{"formula": "a-SiO₂ with 4.1 Si-CH₃ groups/nm²", "case": "etch step (*O)2Si(CH3)2 + H2O(g) → (*O)2Si(CH3)(OH) + CH4(g) (H2O replacing CH3), at the silicon atom that originally has 1.64 and 1.65 Å Si-O bonds and 1.84 and 1.85 Å Si-C bonds, losing the 1.85 Å bond, 1.45 nm² per cell", "xc": "transition-state theory on HSE06-D3(BJ)//r2SCAN+rVV10", "remark": "r2SCAN+rVV10 missed its lab check on barriers; may include the release of crowding strain; one patch of a glass that a learned potential made; one site of one small amorphous model", "log10 reaction rate (s⁻¹ per free site, from gas, 1 Torr, 25 °C)": -30.3, "log10 reaction rate (s⁻¹ per free site, from gas, 1 Torr, 250 °C)": -16.4, "log10 reaction rate (s⁻¹ per free site, from gas, 1 Torr, 600 °C)": -8.9, "log10(k/s⁻¹) for barrier crossing from the adsorbed state at 25 °C": -26.2, "log10(k/s⁻¹) for barrier crossing from the adsorbed state at 250 °C": -10.3, "log10(k/s⁻¹) for barrier crossing from the adsorbed state at 600 °C": -1.9}
{"formula": "amorphous InGaZnO4 of low density (5.24 g/cm³)", "case": "In atom (bonded to 6 O; 3.85 Å from the defect) at an O vacancy holding two H (charge +2; as one H on metal and a hydroxyl; the missing O was bonded to 2 In and 1 Ga; nearest metals Ga at 1.8 Å, In at 2.3 Å, In at 2.4 Å, Ga at 3.2 Å and In at 3.4 Å)", "xc": "r2SCAN", "remark": "not checked against measurements; a learned potential made the glass; without the cell's charged background, about 0.2 eV higher per unit of positive charge; with the core hole its sign may differ", "initial-state indium 1s core-electron binding energy minus its mean value in the film without defects [eV]": 0.10, "initial-state In 1s core-level shift (CLS) from the same atom's binding energy in the pristine structure [eV]": 0.10}